Relaxed structures from a DFT study of C on As's site at the Ga core of the Frank partial of vacancy type in GaAs (F-43m)

They can include metastable forms and reference structures, such as a clean host or a free molecule. Learned potentials proposed many of the starting structures, and made any amorphous part.

The defect in the dipole's cell (As307CGa308, charge -1), relaxed in r2SCAN:
616
Lattice="21.3215 -21.2769 -1.8854 20.0624 21.2769 1.9412 0 0 16.0337" pbc="T T T"
As 23.969 -11.875 0.049
Ga 26.29 -11.041 0.027
As 26.296 -8.581 0.031
Ga 28.547 -7.614 0.005
As 33.092 -7.455 0.036
Ga 7.853 -6.644 0.047
As 28.516 -5.205 0.021
Ga 24.009 -4.539 0.04
As 7.909 -4.173 0.033
Ga 30.562 -3.881 0.034
Ga 10.27 -3.62 -0.032
Ga 3.359 -2.971 0.039
As 24.102 -2.104 0.039
Ga 29.547 -1.698 0.033
Ga 26.365 -1.214 0.022
As 3.5 -0.482 0.043
As 19.111 -18.358 0.092
Ga 21.494 -17.587 0.094
As 21.583 -15.121 0.072
Ga 23.94 -14.34 0.059
Ga 16.944 -14.104 0.076
As 16.998 -11.637 0.069
Ga 19.344 -10.95 0.064
Ga 12.422 -10.4 0.079
As 19.375 -8.498 0.061
As 12.429 -7.945 0.096
Ga 21.699 -7.752 0.051
Ga 14.8 -7.39 0.062
Ga 35.308 -6.268 0.063
As 21.708 -5.306 0.052
As 14.842 -4.958 0.061
Ga 17.188 -4.327 0.066
As 35.295 -3.741 0.053
Ga 37.658 -2.865 0.062
As 17.245 -1.908 0.089
Ga 19.559 -1.169 0.068
Ga 12.699 -0.597 0.093
As 37.719 -0.366 0.052
Ga 14.955 2.118 0.216
As 12.601 1.734 0.869
Ga 9.473 7.568 1.787
As 7.36 6.181 1.939
As 14.095 7.654 1.924
As 9.538 10.027 1.876
Ga 11.695 11.332 1.913
Ga 27.459 -14.292 2.035
As 27.475 -11.788 2.039
Ga 29.69 -10.623 2.014
As 29.768 -8.159 2.03
Ga 25.153 -7.765 2.038
Ga 31.904 -6.786 2.039
As 25.153 -5.313 2.041
Ga 27.413 -4.384 2.025
As 31.895 -4.275 2.04
As 4.494 -3.849 2.045
Ga 6.875 -3.177 2.035
Ga 34.066 -2.941 2.049
As 27.728 -1.951 2.029
Ga 22.995 -1.242 2.048
As 7.168 -0.661 2.022
As 34.069 -0.309 2.041
Ga 4.808 0.308 2.024
Ga 31.878 0.993 2.029
As 22.989 1.186 2.045
Ga 25.294 1.969 2.036
As 4.967 2.813 2.011
As 32.155 3.477 2.021
Ga 7.373 3.6 2.02
Ga 34.541 4.029 2.023
As 25.294 4.378 2.03
As 18.538 4.527 2.043
Ga 27.642 4.934 2.021
Ga 20.825 5.313 2.026
As 34.649 6.517 2.012
As 27.718 7.366 2.008
As 20.845 7.75 1.995
Ga 30.096 7.869 2.009
Ga 23.158 8.493 2
Ga 16.341 8.585 1.964
As 30.117 10.326 2.002
As 23.183 10.932 1.986
As 16.315 11.026 1.952
Ga 25.523 11.607 1.989
Ga 18.626 11.862 1.973
As 25.554 14.052 1.981
As 18.652 14.316 1.963
Ga 20.994 15.091 2.015
As 21.052 17.551 1.966
As 22.68 -18.413 2.102
Ga 17.941 -17.499 2.092
As 25.118 -15.15 2.067
As 18.062 -15.017 2.079
Ga 20.423 -14.28 2.077
As 20.478 -11.815 2.067
As 13.542 -11.334 2.071
Ga 22.815 -11.045 2.055
Ga 15.895 -10.717 2.074
As 22.842 -8.586 2.052
As 15.917 -8.265 2.075
As 8.922 -7.561 2.077
Ga 18.265 -7.622 2.067
Ga 11.277 -6.963 2.074
As 18.293 -5.184 2.071
As 11.314 -4.48 2.072
Ga 20.607 -4.45 2.06
Ga 13.723 -4.116 2.067
As 20.689 -2.013 2.062
As 13.703 -1.721 2.075
Ga 16.081 -1.075 2.081
Ga 38.967 0.432 2.057
As 16.256 1.316 2.092
Ga 18.523 2.098 2.062
Ga 13.994 5.261 2.127
As 11.568 4.743 2.538
As 12.744 1.496 3.387
As 10.851 6.884 3.663
Ga 12.902 8.28 3.907
As 12.9 10.712 3.925
Ga 26.276 -11.04 4.044
As 26.286 -8.579 4.046
As 12.437 -7.936 4.046
Ga 28.52 -7.581 4.026
As 33.085 -7.469 4.041
As 28.501 -5.182 4.037
Ga 24.014 -4.542 4.048
Ga 30.559 -3.878 4.041
Ga 29.545 -1.696 4.017
Ga 26.369 -1.224 4.045
As 3.501 -0.486 4.002
Ga 1.167 0.387 4
As 30.535 0.502 4.039
Ga 35.366 0.509 4.037
As 26.398 1.157 4.046
Ga 15.04 2.113 4.027
As 8.549 2.601 4.05
As 35.618 3.044 4.031
Ga 3.748 3.647 3.997
As 28.734 4.122 4.044
As 21.913 4.464 4.039
Ga 31.122 4.482 4.038
Ga 17.433 5.354 4.045
As 31.207 6.94 4.018
Ga 33.572 7.482 4.019
As 24.256 7.659 4.024
As 17.443 7.785 3.988
Ga 26.602 8.286 3.991
Ga 19.738 8.604 4
As 26.632 10.716 3.991
As 19.758 11.046 3.987
Ga 29.002 11.256 4.003
Ga 15.144 11.772 3.958
Ga 22.094 11.813 3.999
As 15.192 14.249 3.959
Ga 24.461 14.943 3.999
Ga 17.535 15.116 3.998
As 17.519 17.585 3.959
Ga 19.902 18.338 3.999
As 19.981 20.835 3.964
As 19.109 -18.351 4.102
Ga 21.495 -17.588 4.106
As 21.58 -15.123 4.084
Ga 23.936 -14.344 4.074
Ga 16.944 -14.111 4.082
As 23.961 -11.877 4.063
As 16.999 -11.644 4.075
Ga 19.345 -10.951 4.072
Ga 12.427 -10.39 4.061
As 19.379 -8.5 4.069
Ga 21.702 -7.755 4.059
Ga 14.803 -7.37 4.084
Ga 7.786 -6.64 4.087
Ga 35.292 -6.27 4.058
As 21.712 -5.309 4.06
As 14.834 -4.933 4.094
Ga 17.185 -4.323 4.076
As 7.883 -4.171 4.064
As 35.29 -3.742 4.05
Ga 3.339 -2.974 4.051
Ga 37.654 -2.864 4.073
As 24.105 -2.108 4.053
As 17.245 -1.904 4.067
Ga 19.558 -1.161 4.056
Ga 12.7 -0.79 4.134
As 37.713 -0.364 4.056
As 19.562 1.27 4.092
Ga 21.861 2.03 4.051
As 15.172 4.506 4.087
Ga 24.214 5.224 4.052
As 22.109 14.261 4.067
Ga 10.25 -3.649 4.18
Ga 8.23 0.094 4.154
Ga 11.024 3.087 4.252
As 10.344 -1.23 4.816
Ga 28.614 1.832 4.8
Ga 9.558 7.326 5.787
As 9.6 9.876 5.832
As 7.348 6.144 5.901
As 14 7.527 5.941
Ga 11.691 11.31 5.925
Ga 27.493 -14.313 6.047
As 27.49 -11.805 6.036
Ga 29.719 -10.667 5.957
As 29.779 -8.188 6.004
Ga 31.902 -6.783 6.038
Ga 27.412 -4.376 6.046
As 31.893 -4.27 6.046
As 4.411 -3.94 6.041
As 27.747 -1.947 6.045
As 34.129 -0.339 6.049
Ga 4.659 0.331 6.03
Ga 31.937 0.872 6.04
Ga 25.221 1.925 6.04
As 4.95 2.816 6
As 32.153 3.413 6.03
Ga 7.372 3.595 6.019
Ga 34.528 4.02 6.034
As 25.338 4.354 6.03
Ga 27.669 5.07 6.026
Ga 20.81 5.312 6.044
As 34.647 6.509 6.026
As 27.705 7.466 6.014
As 20.859 7.754 6.001
Ga 30.1 7.889 6.015
Ga 16.258 8.524 5.984
Ga 23.152 8.553 6.03
As 30.124 10.34 6.009
As 16.294 10.982 5.965
Ga 25.504 11.604 5.99
Ga 18.603 11.859 5.997
As 25.479 14.049 6.048
As 18.727 14.309 6.006
As 21.069 17.463 6.005
As 22.691 -18.412 6.114
Ga 17.939 -17.498 6.103
As 25.136 -15.151 6.075
As 18.059 -15.015 6.091
Ga 20.419 -14.28 6.086
As 20.476 -11.815 6.077
As 13.533 -11.315 6.077
Ga 22.811 -11.043 6.067
Ga 15.893 -10.73 6.079
As 22.84 -8.584 6.064
As 15.919 -8.285 6.076
Ga 25.151 -7.761 6.052
As 8.953 -7.574 6.061
Ga 18.264 -7.627 6.074
Ga 11.338 -7.093 6.077
As 25.153 -5.309 6.054
As 18.289 -5.192 6.076
As 11.403 -4.667 6.083
Ga 20.603 -4.457 6.065
Ga 13.737 -4.011 6.1
Ga 6.776 -3.226 6.063
Ga 34.079 -2.957 6.054
As 20.661 -2.022 6.067
As 13.852 -1.567 6.141
Ga 22.973 -1.253 6.055
Ga 16.202 -1.03 6.087
As 6.901 -0.674 6.082
Ga 38.967 0.442 6.059
As 22.944 1.174 6.051
As 16.058 1.373 6.133
Ga 18.39 2.119 6.08
As 18.511 4.545 6.07
Ga 13.902 5.08 6.074
As 23.151 11.003 6.053
Ga 21.17 14.95 6.307
As 12.109 3.438 6.383
As 10.374 -1.193 7.342
Ga 28.614 1.834 7.274
As 10.705 6.861 7.843
Ga 12.832 8.201 7.936
As 12.878 10.662 7.935
Ga 26.289 -11.041 8.045
As 26.295 -8.582 8.05
Ga 28.544 -7.614 8.024
As 33.08 -7.456 8.049
Ga 7.793 -6.644 8.032
As 28.515 -5.205 8.039
As 7.898 -4.179 8.046
Ga 10.261 -3.625 7.981
Ga 3.338 -2.971 8.024
Ga 26.367 -1.218 8.039
Ga 8.314 0.187 7.957
Ga 1.165 0.388 8.031
As 30.534 0.502 8.038
As 26.399 1.162 8.034
As 8.582 2.811 8.043
As 35.618 3.041 8.039
Ga 3.767 3.647 8.004
As 28.734 4.128 8.013
As 21.922 4.46 8.04
Ga 31.123 4.483 8.018
Ga 24.222 5.212 8.015
As 31.207 6.942 8.018
Ga 33.568 7.496 8.024
As 24.263 7.642 8.013
As 17.476 7.812 7.981
Ga 26.602 8.292 8.033
Ga 19.776 8.651 7.992
As 26.619 10.721 8.012
As 19.821 11.106 7.98
Ga 28.989 11.249 8.01
Ga 15.117 11.756 7.957
Ga 22.075 12.2 7.987
As 15.155 14.24 7.951
C 22.114 14.242 7.982
Ga 24.066 14.834 7.985
Ga 17.49 15.1 7.964
As 17.524 17.582 7.956
Ga 19.91 18.386 7.965
As 19.998 20.869 7.956
As 19.111 -18.358 8.107
Ga 21.494 -17.587 8.11
As 21.582 -15.121 8.089
Ga 23.939 -14.341 8.076
Ga 16.945 -14.105 8.094
As 23.969 -11.876 8.067
As 16.999 -11.638 8.087
Ga 19.345 -10.95 8.082
Ga 12.421 -10.402 8.093
As 19.377 -8.499 8.079
As 12.435 -7.947 8.105
Ga 21.7 -7.753 8.069
Ga 14.804 -7.39 8.075
Ga 35.291 -6.269 8.067
As 21.709 -5.307 8.07
As 14.843 -4.958 8.077
Ga 24.01 -4.541 8.058
Ga 17.189 -4.326 8.083
Ga 30.561 -3.882 8.052
As 35.29 -3.741 8.065
Ga 37.655 -2.865 8.062
As 24.104 -2.106 8.056
As 17.245 -1.907 8.105
Ga 29.547 -1.698 8.053
Ga 19.559 -1.167 8.084
Ga 12.696 -0.595 8.109
As 3.496 -0.482 8.056
As 37.715 -0.365 8.064
Ga 35.366 0.507 8.061
As 19.569 1.264 8.053
Ga 21.865 2.026 8.056
As 15.122 4.532 8.116
Ga 17.399 5.377 8.078
Ga 14.961 2.126 8.232
Ga 10.726 4.353 8.161
As 12.605 1.739 8.884
Ga 21.172 14.958 9.65
Ga 9.472 7.567 9.802
As 14.099 7.656 9.938
As 9.535 10.027 9.892
As 23.149 11.004 9.934
Ga 11.69 11.332 9.929
As 25.479 14.063 9.935
As 18.734 14.325 9.93
As 21.069 17.469 9.934
Ga 29.689 -10.624 10.032
As 29.767 -8.16 10.049
As 8.923 -7.561 10.05
Ga 27.413 -4.385 10.044
As 4.494 -3.85 10.036
Ga 6.874 -3.178 10.049
As 27.73 -1.953 10.047
As 7.167 -0.662 10.041
Ga 4.808 0.309 10.034
Ga 31.878 0.992 10.047
Ga 25.295 1.965 10.049
As 4.966 2.813 10.026
As 32.156 3.477 10.038
Ga 7.373 3.601 10.032
Ga 34.542 4.028 10.04
As 25.297 4.372 10.038
Ga 27.644 4.936 10.036
Ga 20.827 5.323 10.039
As 7.359 6.181 9.954
As 34.65 6.517 10.03
As 27.719 7.368 10.02
As 20.846 7.762 10.006
Ga 30.097 7.869 10.024
Ga 16.345 8.591 9.976
Ga 23.143 8.553 9.986
As 30.116 10.325 10.014
As 16.318 11.029 9.964
Ga 25.498 11.624 10.011
Ga 18.623 11.881 9.959
As 22.677 -18.423 10.116
Ga 17.941 -17.501 10.109
As 25.116 -15.153 10.083
As 18.062 -15.018 10.097
Ga 20.423 -14.283 10.095
Ga 27.458 -14.294 10.051
As 20.478 -11.817 10.085
As 27.475 -11.79 10.057
As 13.542 -11.335 10.087
Ga 22.815 -11.046 10.073
Ga 15.895 -10.717 10.09
As 22.842 -8.587 10.071
As 15.917 -8.265 10.09
Ga 25.153 -7.766 10.057
Ga 18.265 -7.622 10.084
Ga 11.278 -6.963 10.07
Ga 31.904 -6.786 10.057
As 25.153 -5.314 10.059
As 18.293 -5.184 10.087
As 11.315 -4.479 10.083
Ga 20.607 -4.451 10.076
As 31.895 -4.275 10.057
Ga 13.724 -4.114 10.081
Ga 34.066 -2.941 10.062
As 20.689 -2.014 10.078
As 13.704 -1.718 10.09
Ga 22.995 -1.243 10.064
Ga 16.081 -1.073 10.096
As 34.07 -0.309 10.057
Ga 38.967 0.432 10.063
As 22.989 1.185 10.061
As 16.258 1.319 10.108
Ga 18.524 2.104 10.077
As 18.54 4.534 10.058
Ga 13.997 5.264 10.142
As 11.571 4.745 10.553
As 12.745 1.5 11.401
As 10.852 6.884 11.677
Ga 12.902 8.28 11.92
As 12.9 10.713 11.938
As 15.192 14.249 11.945
As 22.109 14.261 11.897
Ga 17.535 15.117 11.933
Ga 19.902 18.338 11.934
As 19.982 20.835 11.95
Ga 28.522 -7.581 12.046
Ga 3.36 -2.974 12.036
Ga 29.546 -1.696 12.036
As 3.505 -0.486 12.016
Ga 1.163 0.373 12.003
Ga 15.041 2.114 12.044
As 35.619 3.042 12.049
Ga 3.746 3.643 12.011
Ga 24.214 5.224 12.049
As 31.207 6.94 12.033
Ga 33.572 7.482 12.036
As 24.256 7.658 11.996
As 17.443 7.785 12.002
Ga 26.602 8.287 12.001
Ga 19.738 8.604 12.012
As 26.632 10.716 11.998
As 19.758 11.046 11.98
Ga 29.002 11.256 12.013
Ga 15.144 11.773 11.964
Ga 22.094 11.814 11.983
Ga 24.46 14.943 11.983
As 17.518 17.586 11.955
As 19.108 -18.355 12.119
Ga 21.496 -17.597 12.124
As 21.581 -15.129 12.102
Ga 23.936 -14.346 12.091
Ga 16.943 -14.111 12.099
As 23.962 -11.879 12.08
As 16.998 -11.644 12.092
Ga 19.344 -10.952 12.089
Ga 26.277 -11.041 12.062
Ga 12.428 -10.389 12.075
As 26.288 -8.58 12.064
As 19.377 -8.5 12.087
As 12.432 -7.933 12.054
Ga 21.701 -7.755 12.077
As 33.097 -7.468 12.054
Ga 14.799 -7.369 12.097
Ga 7.846 -6.64 12.072
Ga 35.309 -6.27 12.062
As 21.711 -5.309 12.077
As 28.502 -5.182 12.056
As 14.833 -4.932 12.109
Ga 24.013 -4.542 12.066
Ga 17.184 -4.323 12.092
As 7.894 -4.166 12.077
Ga 30.56 -3.878 12.059
As 35.295 -3.742 12.063
Ga 37.657 -2.864 12.074
As 24.104 -2.108 12.07
As 17.245 -1.903 12.082
Ga 19.558 -1.161 12.072
Ga 26.369 -1.224 12.061
As 37.718 -0.365 12.067
As 30.536 0.502 12.056
Ga 35.368 0.508 12.052
As 26.398 1.157 12.062
As 19.562 1.27 12.107
Ga 21.861 2.03 12.065
As 8.552 2.611 12.062
As 28.734 4.122 12.059
As 15.172 4.507 12.103
As 21.913 4.464 12.051
Ga 31.122 4.482 12.054
Ga 17.433 5.354 12.061
Ga 10.26 -3.644 12.192
Ga 12.704 -0.786 12.15
Ga 8.242 0.108 12.163
Ga 11.026 3.091 12.268
As 10.349 -1.224 12.832
Ga 28.614 1.832 12.816
Ga 9.56 7.326 13.802
As 9.603 9.876 13.848
As 7.348 6.145 13.917
Ga 11.695 11.311 13.94
Ga 20.987 15.082 13.941
Ga 29.722 -10.667 13.974
As 29.788 -8.187 14.021
Ga 4.662 0.331 14.047
As 4.949 2.816 14.016
As 32.153 3.413 14.047
Ga 7.373 3.596 14.035
As 25.335 4.359 14.037
Ga 27.668 5.068 14.04
As 34.647 6.509 14.043
As 13.996 7.525 13.955
As 27.704 7.464 14.026
As 20.857 7.742 14.013
Ga 30.099 7.889 14.03
Ga 16.253 8.518 13.996
Ga 23.168 8.494 14.017
As 30.125 10.341 14.021
As 23.185 10.931 14.002
As 16.29 10.98 13.977
Ga 25.529 11.587 14.012
Ga 18.605 11.84 13.983
As 25.553 14.039 14.003
As 18.642 14.301 13.973
As 21.05 17.545 13.973
As 22.689 -18.422 14.134
Ga 17.939 -17.5 14.121
As 25.136 -15.154 14.092
As 18.059 -15.017 14.107
Ga 20.419 -14.282 14.102
Ga 27.494 -14.315 14.065
As 20.476 -11.816 14.093
As 27.492 -11.805 14.053
As 13.531 -11.313 14.094
Ga 22.81 -11.043 14.084
Ga 15.892 -10.729 14.095
As 22.84 -8.584 14.081
As 15.913 -8.283 14.093
Ga 25.15 -7.761 14.068
As 8.965 -7.572 14.078
Ga 18.259 -7.627 14.091
Ga 11.348 -7.092 14.093
Ga 31.916 -6.783 14.055
As 25.152 -5.309 14.071
As 18.287 -5.191 14.093
As 11.405 -4.664 14.1
Ga 20.601 -4.457 14.082
Ga 27.411 -4.375 14.063
As 31.898 -4.27 14.063
Ga 13.739 -4.011 14.117
As 4.466 -3.856 14.058
Ga 6.83 -3.175 14.081
Ga 34.086 -2.959 14.072
As 20.66 -2.022 14.083
As 27.746 -1.945 14.063
Ga 22.972 -1.253 14.071
Ga 16.203 -1.031 14.104
As 6.922 -0.641 14.1
As 34.132 -0.341 14.066
Ga 38.967 0.437 14.076
Ga 31.938 0.871 14.057
As 22.943 1.175 14.066
As 16.057 1.371 14.15
Ga 25.22 1.928 14.053
Ga 18.389 2.114 14.096
Ga 34.528 4.019 14.052
As 18.508 4.539 14.086
Ga 13.898 5.077 14.089
Ga 20.808 5.302 14.058
As 13.854 -1.566 14.158
As 12.107 3.433 14.402
Ga 28.613 1.834 15.29
As 10.379 -1.189 15.358
As 10.706 6.862 15.86
Ga 8.328 0.203 15.982
Ga 3.766 3.644 16.023
As 28.732 4.129 16.029
Ga 31.121 4.484 16.035
Ga 24.225 5.202 16.032
As 31.205 6.943 16.035
Ga 33.566 7.497 16.04
As 24.265 7.63 16.03
As 17.449 7.782 15.998
Ga 12.833 8.202 15.953
Ga 26.606 8.278 16.05
Ga 19.745 8.589 16.009
As 12.881 10.663 15.952
As 26.635 10.709 16.029
As 19.752 11.034 15.998
Ga 29.005 11.25 16.027
Ga 15.122 11.754 15.974
Ga 22.078 11.798 16.007
As 15.16 14.24 15.969
As 22.106 14.25 15.998
Ga 24.455 14.95 16.004
Ga 17.486 15.118 15.981
As 17.514 17.59 15.973
Ga 19.889 18.384 15.982
As 20 20.865 15.973
Ga 1.161 0.375 16.061
As 30.533 0.502 16.055
Ga 35.368 0.506 16.08
As 26.396 1.168 16.051
As 19.568 1.262 16.07
Ga 21.864 2.024 16.073
As 8.584 2.819 16.063
As 35.619 3.04 16.056
As 15.111 4.521 16.134
As 21.921 4.457 16.057
Ga 17.387 5.353 16.096
Ga 10.728 4.355 16.178
